{"formula": "orthorhombic Sr₂Au₂AsPO₈", "sg": "Amm2", "xc": "mBEEF", "hole conductivity effective mass (directional harmonic mean) [m_0]": 1.292}
{"formula": "orthorhombic CuGeNO", "sg": "Pmc2₁", "xc": "DFT (PBEsol)", "remark": "doubtful", "hole conductivity effective mass (directional harmonic mean) [m_0]": 1.096}
{"formula": "Rb2LiIrO6", "sg": "Fm-3m", "xc": "MS0", "remark": "doubtful", "hole conductivity effective mass (directional harmonic mean) [m_0]": 2.723}
{"formula": "trigonal ordered CdPbSe₀.₅Te₁.₅", "sg": "P3m1", "xc": "DFT (PBEsol)", "remark": "doubtful", "hole conductivity effective mass (directional harmonic mean) [m_0]": 0.706}